First-principles data

| Compound | Space group | Case | Theory | Remark | Result |
|---|---|---|---|---|---|
| NbO4Rh | P2/c | - | DFT-HSE06 | - | computed Eg 2.00 eV |
| FeMo3V4 | P4/mmm | neutral vacancy on the vanadium sublattice (8-fold site), calculated in a cell of 32 atoms | DFT-r2SCAN | doubtful | DOS within ~0.4 eV of EF 0.774 states/eV per atom; spin polarization near the Fermi level 10.60 %; total spin magnetic moment of the cell 1.163 μB; largest local spin magnetic moment μ_spin 2.492 μB |
| Si6C5Ge | Pm | B substituting for C (site 3 of 5), 1 in 10 | DFT-r2SCAN | - | unit-cell parameter a 5.672 Å; b-axis lattice constant 3.150 Å; unit cell dimension c 8.009 Å; mean distance between the dopant and its 4 nearest neighbours 1.948 Å; relative variation of the volume per atom 1.601 % |
| I4MoOTl | P1 | - | N12 | not the ground state; doubtful: the moment doesn't fit the electron count, so bands are partly filled on this k-mesh | largest local spin magnetic moment μ_spin 0.647 μB |
| AsCa2CdSb | Cmc21 | Bi at the Cd position, site fraction 1/6 | vdW-DF2 | - | substitution energy E_sub 1.65 eV |
| AuIn4Rh(101) | P4/mmm | 14.8 Å thick film | BEEF-vdW | - | work function Φ 4.25 eV |
| Ba2BrF2I | P4mm | Te at the Br position, site fraction 1/4 | DFT-HSE06 | - | unit-cell parameter a 4.562 Å; unit cell dimension c 8.291 Å; mean distance between the dopant and its 8 nearest neighbours 3.538 Å; relative variation of the volume per atom 2.332 % |
| ZrF4 | I41/amd | Hf substituting for Zr, 1 in 8 | DFT (LDA) | - | computed maximum gap around the Fermi energy 5.874 eV; computed gap between the highest occupied and lowest unoccupied levels 5.874 eV |
| AlB2CoMn(010) | Amm2 | 8.7 Å thick film | DFT-PBEsol | - | average nearest-neighbour interatomic distance 1.971 Å; height difference between the highest and lowest nuclei in the film 7.305 Å; minimum atomic pair distance r_min 1.740 Å |
| PtS2Se2Sn | Cm | nanosheet, 1-layer | TASK | doubtful | E_vac − E_CBM 4.29 eV |
| TiPt4Pd3Si8 | Pm | neutral Si-on-Pt antisite (site 4 of 4), 32-atom cell, from the pure elements | PET-OMat-S (machine-learned potential) | - | defect formation energy 2.61 eV |
| BaCdS2 | Pnma | (001) surface, 20.7 Å film | DFT (LDA) | - | computed Eg 1.65 eV |
| zircon-type O4VYb(100) | - | 10.5 Å thick film | DFT-PBEsol | - | surface energy per unit area 0.60 J/m² |
| Cd2Mg2SeTe3 | Pmm2 | - | revTPSS | - | computed maximum gap around the Fermi energy 1.470 eV; computed gap between the highest occupied and lowest unoccupied levels 1.470 eV |
| Ti3Nb2Al2C3 | R-3m | neutral Nb vacancy, 40-atom cell | DFT-r2SCAN | - | DOS within ~0.4 eV of EF 0.379 states/eV per atom |
| ScZrSi | P4/nmm | (100) surface, 4.0 Å film | DFT-r2SCAN | - | average nearest-neighbour interatomic distance 2.665 Å; height difference between the highest and lowest nuclei in the film 2.130 Å; minimum atomic pair distance r_min 2.635 Å |